Computed values

Crystal	Symmetry	Method	Remark	Magnetic moment per atom [Bohr magnetons per atom]	measured
CsSbO2	C2/c	r²SCAN	-	0.00	-
W3Mn2C	P4132	r²SCAN	-	0.00	-
CoAlO3	R3c	r²SCAN	-	0.00	-
CoAlB	Pmmm	r²SCAN	the magnetic order is undecided	0.23	-
In4C3PH11F12	Cm	r²SCAN	-	0.00	-
Nb3N4	P63/m	r²SCAN	-	0.00	-
Cr2GaGe	P21	r²SCAN	-	0.00	-
BaNi2Fe2N4	P4/nbm	r²SCAN	the magnetic order is undecided	0.00	-
HgTiO3	R3c	r²SCANh	-	0.00	-
Mn9Cu3Ga4	P4/mmm	r²SCAN	-	0.00	-
NbCo3P2	Pmmn	r²SCAN+rVV10	-	0.26	-
Fe6Be7	R-3m	r²SCAN	-	1.09	-
HoMn2Si2	I4/mmm	r²SCAN	4f moments left out	0.00	saturation moment per atom 1.33 μB (ThCr2Si2 type, powder, 4.2 K, at 20 kOe, Faraday method)
Co2Pd14S7	Fmm2	GGA-PBEsol	-	0.19	-
V12Si5O24	C2	r²SCAN+U	-	0.00	-
NdZr3Ta2	P21/m	r²SCAN	4f moments left out	0.00	-
ScIn5S4	P-3	r²SCAN+rVV10	-	0.00	-
wurtzite LiBr	P63mc	r²SCAN	-	0.00	-
BaSrTiF6	P21	r²SCAN+U	-	0.00	-
AgScIr2O6	C2/m	r²SCAN	-	0.00	-
In3As4Br9	R3m	r²SCAN+rVV10	-	0.00	-
SrCo3(P2O7)2	P21/c	r²SCAN+U	-	0.00	-
MgGeP2	I-42d	r²SCAN+rVV10	-	0.00	-
WB6	P63/mmc	r²SCAN	-	0.00	-
Ba2Ru2O7	Fd-3m	r²SCAN	-	0.03	-
AuIn2GaO5	R3m	r²SCAN	-	0.00	-
SrHfSnS5	P212121	r²SCAN	-	0.00	-
alpha-SrCr2O4	-	r²SCAN	-	0.00	-
BaY2WTe6	P21/m	r²SCAN	-	0.00	-
SrTiNb2N5	Amm2	r²SCAN	-	0.00	-
LaAl2	P42/mmc	r²SCAN	-	0.00	-
GeW2O6	P21/c	r²SCAN+rVV10	-	0.00	-